Calculations on S at the N position paired with Li at the Al position in wurtzite AlN [No. 186] (charge +2, spin 3/2, about C3v symmetry, nucleus: Al with 4 N at 1.87 to 1.89 Å, 1.89 Å from the atom with the most spin, mean of 6 alike) with PBEsol on HSE06 geometries (remark: the ground state is unsure; the isotropic part lacks core polarization) yield an isotropic hyperfine parameter a for ²⁷Al of -7.64 MHz and an axial part b of the aluminum-27 hyperfine interaction (A∥ = A_iso + 2b) of 0.28 MHz.